Computed values

PET-MAD-S 1.6 (machine-learned potential) predicts that the (11-20) surface of Pb2SnSeTe2 (P3m1) (8.9 Å film) has a surface energy of 0.24 J/m^2.
r2SCAN predicts that a neutral Mo vacancy in HfMoSi4 (P4/mmm) (24-atom cell, from the pure elements) has an E_form of 4.38 eV.
PBEsol+DMFT predicts that Mn3CrFe3Co4Si5 (R3m) has a max. long-lived d moment (PM state) of 2.888 Bohr magnetons and a largest instantaneous d-electron local moment of 3.184 Bohr magnetons.
HSE06+D3(BJ) predicts that Al2TeSeS3 (Cm) has an electron effective mass m* of 0.26 mₑ.
LDA gives a (11-20) slab of YCuP (P-6m2) (11.7-Å-thick slab) a work function of 4.09 eV.
HSE06 predicts that a (010) slab of Ge6SiC (Cm) (5.6-Å-thick slab) has a work function of 5.02 eV.
PBEsol gives the (10-10) surface of WTiC2 (P31m) (14.8 Å film) a work function of 5.08 eV.
r2SCAN gives Mg3V2O8 (R-3m) a length of lattice vector a of 5.992 angstrom and a unit-cell parameter c of 13.73 angstrom.
HSE06 predicts that the H_i (q = 0) defect in Ca3AuIn3Ge2 (P31m) (27-atom supercell, elemental reference states) (remark: doubtful: it includes the strain energy of another functional's geometry) has an E_form of 0.55 eV.
HSE06 gives a (10-10) slab of CaCd2 (P63/mmc) (15.4-Å-thick slab) a density of states N(E) averaged over approximately EF ± 0.2 eV of 0.422 states/eV per atom.
r2SCAN predicts that a (100) slab of CaRu2As2 (I4/mmm) (8.3-Å-thick slab) has a work function of 4.15 eV.
r²SCAN50 predicts that rhombohedral KNbO3 has a theoretical largest energy gap near the Fermi level of 6.861 eV and a theoretical ε(lowest unoccupied) − ε(highest occupied) of 6.861 eV.
r²SCAN+SOC predicts that a neutral Ir vacancy in Ti2Ir2In (P4/mbm) (40-atom cell, from the pure elements) has an E_form of 2.38 eV.
WC gives the Li_Mg defect (next to 12 Mg) in Mg14YMn (P-6m2) (substitution level 1/42) a density of states N(E) averaged over approximately EF ± 0.4 eV of 0.550 states/eV per atom, a DOS spin polarization near EF of -17.12 %, a total magnetization of the cell of 13.07 Bohr magnetons and a largest single-site spin moment (m_max) of 4.092 Bohr magnetons.
r2SCAN predicts that a film with its surfaces parallel to the (001) planes of CoNi (film thickness ca. 8 Å, Miller–Bravais indices {10-11} in the hexagonal parent, Fe substitution at the outermost Co positions) has a total magnetic moment per atom of 1.54 μ_B/atom.
HISS predicts that Re substituting for Mo (site 2 of 2) in WTiMo2S8 (Pmm2) (1 in 4) has a density of states N(E) averaged over approximately EF ± 0.4 eV of 0.120 states/eV per atom.
PBEsol predicts that a (100) slab of Rh4Zn3Sb (I4/mmm) (10.8-Å-thick slab) has a density of states N(E) averaged over approximately EF ± 0.2 eV of 0.461 states/eV per atom.
HSE06 gives a (101) film of BaMg (about 12 Å thick, with Ca for the outermost Ba) a density of states N(E) averaged over approximately EF ± 0.2 eV of 0.777 states/eV per atom.
PBEsol predicts that La4Ag3Sn (I4/mmm) (remark: without LO-TO splitting) has a highest Γ-point phonon frequency of 133 cm^-1.
HSE06 gives a film with its surfaces parallel to the (100) planes of VRh8 (roughly 8 Å in thickness, corresponding to a {110} face of the cubic parent) a theoretical electronic band gap of 0.00 eV.
r2SCAN predicts that a (11-20) slab of BaRhPd2Ga4 (R-3m) (8.5-Å-thick slab) has a density of states N(E) averaged over approximately EF ± 0.2 eV of 0.425 states/eV per atom.
HSE06 gives Ti4In9Hg (Pm) (well-separated dopants) (remark: doubtful: it includes the strain energy of another functional's geometry) a pair association energy (negative favors association) of -0.042 eV.
LDA predicts that a (100) slab of Zr2PtSi2 (P4/mbm) (12.7-Å-thick slab) has a density of states N(E) averaged over approximately EF ± 0.2 eV of 0.548 states/eV per atom.
r2SCAN predicts that Mo3Co (Pm-3n) has a density of states N(E) averaged over approximately EF ± 0.4 eV of 0.876 states/eV per atom, a DOS spin polarization near EF of -19.22 % and a largest single-site spin moment (m_max) of 1.584 Bohr magnetons.